According to r2SCAN+rVV10, a loss peak (mostly the symmetric stretch of H bonded to Mo and Si; the lower in wavenumber of 2 such) in the infrared difference spectrum (after less before, reacting groups only, field normal to the surface, 20 cm-1 line width) of the step SiH2Cl* → SiH2* + Cl* (earlier: SiH2Cl2 dissociates at its bond to Cl) on pristine Mo(110) (1.1 nm² cell) (remark: not checked against measurements; the product may have lower forms) has an infrared intensity lost (per cell, as that of one line of the same height) of 5.6 km/mol. At the r2SCAN+rVV10 level, a loss peak (mostly the antisymmetric Si-O stretch of O bonded to two Si) in the infrared difference spectrum (after less before, reacting groups only, field normal to the surface, 20 cm-1 line width) of the step O-SiMe3* + Sn(NMe2)4 → O-Sn(NMe2)3* + SiMe3(NMe2) (earlier: SiMe3(NMe2) binds at O-H and loses NMe2 as HNMe2) on low-cristobalite SiO2(101) (single-silanol coverage: 4.9 nm⁻²) (1.6 nm² cell) (remark: not checked against measurements; the product may have lower forms) shows an infrared intensity lost (per cell, as that of one line of the same height) of 300 km/mol. According to r2SCAN+rVV10, a loss peak (mostly the N-H stretch of hydrogen-bonded NH bonded to two Si; the lower in wavenumber of 2 such) in the infrared difference spectrum (after less before, reacting groups only, field normal to the surface, 20 cm-1 line width) of the step N-H* + N-Hf(NH2)3* → (N)2Hf(NH2)2* + NH3 (earlier: HfCl4 binds at N-H and loses Cl as HCl, then NH3 replaces the grafted group's Cl with NH2, releasing HCl (three times)) on β-Si3N4(0001) with 6.0 NH2 and 6.0 NH per nm² (1.5 nm² cell) (remark: not checked against measurements; the product may have lower forms) has an infrared intensity lost (per cell, as that of one line of the same height) of 41 km/mol. According to r2SCAN+rVV10, a loss peak (mostly the umbrella of CH3 bonded to Si) in the infrared difference spectrum (after less before, reacting groups only, field normal to the surface, 20 cm-1 line width) of the step O-SiMe3* + ZnEt2 → O-ZnEt* + SiMe3Et (earlier: SiMe3(NMe2) binds at O-H and loses NMe2 as HNMe2) on hydroxylated α-Al2O3(0001) surface with 15.3 bridging OH groups per nm² (1.4 nm² cell) (remark: not checked against measurements; the product may have lower forms) has an infrared intensity lost (per cell, as that of one line of the same height) of 28 km/mol.